DFT results

At the RPBE//rev-vdW-DF2 level, the dissociation of adsorbed Si2H6 into adsorbed SiH3SiH2 and H on F-precovered Mo(110) (7.1 F atoms per nm²) (lateral cell area: 1.12 nm²) (remark: the layer rearranges into a higher form than its reference, and a lower one may exist; an adsorbate has partly split; an adsorbed state may be short-lived; it may split as it lands) shows an activation barrier relative to the adsorbed reactant of 0.19 eV.
At the r²SCAN+rVV10//rev-vdW-DF2 level, the reaction Hf(MeCp)2(CH3)* → Hf(MeCp)(CH3)* + (MeCp)* on Si-terminated HfSi(210) (axes b < c < a) (remark: the same calculation in rev-vdW-DF2 missed its lab check) shows an activation barrier relative to the adsorbed reactant of 0.37 eV.
According to RPBE//rev-vdW-DF2, *Al(CH2CHCH2)I2 → *AlI2 + *CH2CHCH2 on the Al-terminated (10-11) facet of Ni2Al3 (remark: the barrier may be too low, as DFT didn't follow the whole path) has an activation barrier relative to the adsorbed reactant of 0.73 eV and a transition-state energy referenced to the vapour-phase reactant of -1.25 eV.
At the RPBE//rev-vdW-DF2 level, the reaction Al(C2H5)3Cl* → Al(C2H5)2Cl* + C2H5* on Al/Ru-terminated RuAl(110) (remark: a bond is so stretched that an adsorbate may be little more than its pieces) shows an activation barrier relative to the adsorbed reactant of 0.29 eV.
At the r²SCAN+rVV10//rev-vdW-DF2 level, the reaction N2H4* → NH2NH* + H* on Ru(10-15) precovered with 8.9 O per nm² (1.35 nm² cell) (remark: the same calculation in rev-vdW-DF2 missed its lab check on clean surfaces' barriers; the layer rearranges into a higher form than its reference, and a lower one may exist; the search may have missed a lower arrangement of the layer) shows an activation barrier relative to the adsorbed reactant of 1.44 eV, a reverse Ea relative to isolated adsorbed products of 0.74 eV and a transition-state destabilization relative to the clean surface, both energies referenced to the gas (positive = less stable) of 0.54 eV.
According to RPBE//rev-vdW-DF2, the reaction SiN(C(CH3)(NCH(CH3)2))(CH(CH3)2)* → iPr-amd* + Si* on Ni/Si-terminated NiSi(010) (axes b < a < c) (iPr-amd: N,N'-diisopropylacetamidinate) (remark: the surface itself rearranges; may include a sideways shift of the top layer, which this method favours) has an activation barrier relative to the adsorbed reactant of 0.67 eV.
At the optB88-vdW//rev-vdW-DF2 level, the surface reaction cyclo[CCCH2CH2CCHCH2CH](ads) → cyclo[CCCH2CH2CCCH2CH](ads) + H(ads) on Ir(100) (remark: the same calculation in rev-vdW-DF2 missed its lab check) shows an activation barrier relative to the adsorbed reactant of 0.26 eV.
According to optB88-vdW//rev-vdW-DF2, the reaction Rh(acac)3* → Rh(CH3C(O)CHC(CH2)O)(acac)2* + H* on Rh(111) precovered with 15.9 Zn per nm² (1.57 nm² cell, acac: acetylacetonate) (remark: the same calculation in rev-vdW-DF2 missed its lab check on clean surfaces' barriers) has an activation barrier relative to the adsorbed reactant of 1.74 eV and a transition-state energy referenced to the vapour-phase reactant of 1.02 eV.
According to rev-vdW-DF2, loss of NH3 from Hf(N(CH3)2)3(NH3)* to give Hf(N(CH3)2)3* + NH3* on Hf/N-terminated HfN(100) (remark: this method missed its lab check; the barrier may be too low, as DFT didn't follow the whole path) has an activation barrier relative to the adsorbed reactant of 0.86 eV.
At the optB88-vdW//rev-vdW-DF2 level, the decomposition of surface-bound CH3N(CH2)CH2 to surface-bound CH3N(CH)CH2 and hydrogen adatom on Pt(111) (remark: the same calculation in rev-vdW-DF2 missed its lab check) shows an activation barrier relative to the adsorbed reactant of 0.87 eV.
According to RPBE//rev-vdW-DF2, the reaction CHCHCH* → CHCHC* + H* on Al/Cu-terminated θ-CuAl2(101) (remark: the surface itself rearranges) has an activation barrier relative to the adsorbed reactant of 1.44 eV.
According to RPBE//rev-vdW-DF2, the reaction CH3OH* → CH2OH* + H* on Sc/Si-terminated ScSi(010) (axes c < a < b) has an activation barrier relative to the adsorbed reactant of 1.38 eV and a transition-state energy referenced to the vapour-phase reactant of 0.90 eV.